DFT results

tetragonal CaHI in #129, holes in the valence band; HSE06+SOC; S (900 K, doping 1e+18 cm⁻³) 663 μV K⁻¹; S (900 K, doping 1e+19 cm⁻³) 466 μV K⁻¹; S (900 K, doping 1e+20 cm⁻³) 276 μV K⁻¹; S (900 K, doping 1e+21 cm⁻³) 134 μV K⁻¹
triclinic cerium hafnium oxide CeHf₃O₈ in #1, n-type carriers; HSE06+SOC (remark: The electrons are so heavy that they may hop rather than move in bands, which the calculation assumes); S (900 K, doping 1e+18 cm⁻³) -894 μV K⁻¹; S (900 K, doping 1e+19 cm⁻³) -696 μV K⁻¹; S (900 K, doping 1e+20 cm⁻³) -497 μV K⁻¹; S (900 K, doping 1e+21 cm⁻³) -298 μV K⁻¹
tetragonal ZnAlBS₄ in #82, n-type carriers; r2SCAN+SOC; S (900 K, doping 1e+18 cm⁻³) -657 μV K⁻¹; S (900 K, doping 1e+19 cm⁻³) -460 μV K⁻¹; S (900 K, doping 1e+20 cm⁻³) -275 μV K⁻¹; S (900 K, doping 1e+21 cm⁻³) -122 μV K⁻¹
orthorhombic KBePO₄ in #33, holes in the valence band; HSE06+SOC; S (900 K, doping 1e+18 cm⁻³) 803 μV K⁻¹; S (900 K, doping 1e+19 cm⁻³) 604 μV K⁻¹; S (900 K, doping 1e+20 cm⁻³) 406 μV K⁻¹; S (900 K, doping 1e+21 cm⁻³) 213 μV K⁻¹
SrB2O4 in P21/c, holes; r2SCAN+SOC (remark: The holes are so heavy that they may hop rather than move in bands, which the calculation assumes); S (900 K, doping 1e+18 cm⁻³) 866 μV K⁻¹; S (900 K, doping 1e+19 cm⁻³) 668 μV K⁻¹; S (900 K, doping 1e+20 cm⁻³) 470 μV K⁻¹; S (900 K, doping 1e+21 cm⁻³) 271 μV K⁻¹
tetragonal ordered MgTe₀.₂₅Se₀.₅S₀.₂₅ in #115, n-type carriers; HSE06+SOC; S (900 K, doping 1e+18 cm⁻³) -450 μV K⁻¹; S (900 K, doping 1e+19 cm⁻³) -257 μV K⁻¹; S (900 K, doping 1e+20 cm⁻³) -105 μV K⁻¹
monoclinic bismuth tungsten oxide Bi₂WO₆ in #12, holes in the valence band; r2SCAN+SOC; S (900 K, doping 1e+18 cm⁻³) 774 μV K⁻¹; S (900 K, doping 1e+19 cm⁻³) 576 μV K⁻¹; S (900 K, doping 1e+20 cm⁻³) 377 μV K⁻¹; S (900 K, doping 1e+21 cm⁻³) 183 μV K⁻¹
La2AgGaS5 in Cmc21, holes; r2SCAN+SOC (remark: The undoped crystal's own electrons and holes change the coefficient by 10 μV/K or more up to 10¹⁸ per cm³ at 900 K, and the second set's often at heavier doping and lower temperature too. Those values hang on the gap, and on giving electrons and holes the same relaxation time. r2SCAN usually makes a gap too narrow. HSE06 gives these bands a gap of 2.11 eV); S (900 K, doping 1e+18 cm⁻³) 796 μV K⁻¹; S (900 K, doping 1e+19 cm⁻³) 633 μV K⁻¹; S (900 K, doping 1e+20 cm⁻³) 435 μV K⁻¹; S (900 K, doping 1e+21 cm⁻³) 239 μV K⁻¹